Calculations on the point defect V_{Li}⁰ in chalcopyrite LiInTe2 (32-atom cell) with vdW-DF-C09 (remark: doubtful: the moment doesn't fit the electron count, so bands are partly filled on this k-mesh) yield a net spin moment of the cell of 0.788 μB and a largest spin moment on one atom of 0.133 μB.
Calculations on the point defect Ga_{Zn} in hexagonal ZnTe in P6_3mc (under +1% of biaxial strain in the (0001) plane, 5.56% Ga) with PBE+D3 (remark: doubtful) yield a net spin moment of the cell of 0.258 μB and a largest spin moment on one atom of 0.063 μB.
Calculations on the point defect Ca_{Cs}⁰ in fluoroperovskite CsCaF3 (35-atom cell) with PBE+D3(BJ) yield a net spin moment of the cell of 1 μB and a largest spin moment on one atom of 0.365 μB.
With SCAN, we obtain for the point defect W_{Nb} in ferroelectric LiNbO3 in R3c (1 in 8) (remark: doubtful) a net spin moment of the cell of 0.333 μB and a largest spin moment on one atom of 0.167 μB.
With PBE, we obtain for the point defect V_{Cd}⁰ (site 1 of 4) in triclinic Cd4Hg2S5Te in P1 (24-atom cell) a net spin moment of the cell of 0.080 μB and a largest spin moment on one atom of 0.008 μB.
Calculations on the point defect V_{Zn}⁰ (site 1 of 4) in rhombohedral ZnS in R3m (32-atom cell) with vdW-DF2 (remark: doubtful) yield a net spin moment of the cell of 0.296 μB and a largest spin moment on one atom of 0.077 μB.
With r2SCAN, we obtain for a neutral Li-on-Mn antisite in LiMnNbO4 in P4322 (28-atom cell) a net spin moment of the cell of 14 μB and a largest spin moment on one atom of 4.464 μB.
With SCAN, we obtain for a neutral Ga-on-P antisite (site 3 of 4) in InGa3P4 in R3m (32-atom cell) (remark: doubtful) a net spin moment of the cell of 0.216 μB and a largest spin moment on one atom of 0.035 μB.
With r2SCAN, we obtain for Ag substituting for Cd in CdHgBr4 in P-4m2 (under +2% of biaxial strain in the (001) plane, 1 in 4) a net spin moment of the cell of 0.961 μB and a largest spin moment on one atom of 0.202 μB.
Calculations on the point defect P_{C} (site 2 of 6) in trigonal SnSi5C6 in P3m1 (1 in 24) with HSE06 (remark: doubtful) yield a net spin moment of the cell of 0.500 μB and a largest spin moment on one atom of 0.010 μB.
Calculations on a neutral Te vacancy (3-fold site) in MnBi2Te4 in R-3m (under +3% of biaxial strain in the (0001) plane, 28-atom cell) with rev-vdW-DF2 yield a net spin moment of the cell of 20 μB and a largest spin moment on one atom of 4.200 μB.
Calculations on the point defect V_{Sn}⁰ in triclinic Na4SnO4 in P-1 (36-atom cell) with r2SCAN yield a net spin moment of the cell of 4 μB and a largest spin moment on one atom of 0.907 μB.
Calculations on the point defect S_{N} in ferroelectric NaNO2 (1 in 8) with PBE yield a net spin moment of the cell of 1 μB and a largest spin moment on one atom of 0.508 μB.
With PBE+D3(BJ), we obtain for the point defect P_{Se} in trigonal Sn3S5Se in P3m1 (1 in 4) (remark: doubtful: the moment doesn't fit the electron count, so bands are partly filled on this k-mesh) a net spin moment of the cell of 0.778 μB and a largest spin moment on one atom of 0.152 μB.
Calculations on a neutral P vacancy (next to 3 Al and 1 Ga) in GaAlP2 in P3m1 (36-atom cell) with WC (remark: doubtful) yield a net spin moment of the cell of 0.247 μB and a largest spin moment on one atom of 0.061 μB.
With PBE+D3(BJ), we obtain for vanadium on the Cr site in orthorhombic CrO3 in Ama2 (25% V) a net spin moment of the cell of 0.999 μB and a largest spin moment on one atom of 0.480 μB.
Calculations on the point defect Sn_{P} (site 1 of 3) in orthorhombic Ga3Al3P5As in Pmm2 (1 in 10) with LAK (remark: doubtful) yield a net spin moment of the cell of 0.333 μB and a largest spin moment on one atom of 0.110 μB.
With LDA, we obtain for the point defect Ge_{Al} (site 2 of 2) in γ-AlH3 (8.33% Ge) (remark: doubtful) a net spin moment of the cell of 0.023 μB and a largest spin moment on one atom of 0.002 μB.
With PBEsol, we obtain for a neutral Pb-on-S antisite in galena (PbS) in Fm-3m (54-atom cell) (remark: doubtful: the moment doesn't fit the electron count, so bands are partly filled on this k-mesh) a net spin moment of the cell of 1 μB and a largest spin moment on one atom of 0.179 μB.
With WC, we obtain for a neutral Zr vacancy (site 1 of 2) in Zr2GeSiO8 in I-4 (24-atom cell) a net spin moment of the cell of 4 μB and a largest spin moment on one atom of 0.599 μB.
Calculations on the point defect F_{i}⁰ in tetragonal HfZrTiGeO8 in I-4 (24-atom cell) with PBEsol yield a net spin moment of the cell of 1 μB and a largest spin moment on one atom of 0.207 μB.
Calculations on the point defect Fe_{Co} in FeSi-type CoSi (1 in 16) with PBEsol (remark: doubtful) yield a net spin moment of the cell of 0.000 μB and a largest spin moment on one atom of 0.002 μB.
Calculations on a neutral Ti-on-Ba antisite in tetragonal BaTiO3 in P4mm (40-atom cell) with SCAN (remark: doubtful: the moment doesn't fit the electron count, so bands are partly filled on this k-mesh) yield a net spin moment of the cell of 0.958 μB and a largest spin moment on one atom of 0.839 μB.
Calculations on a neutral Sn vacancy in stannite Cu2CdSnSe4 in I-42m (32-atom cell) with PBEsol (remark: doubtful) yield a net spin moment of the cell of 0.427 μB and a largest spin moment on one atom of 0.022 μB.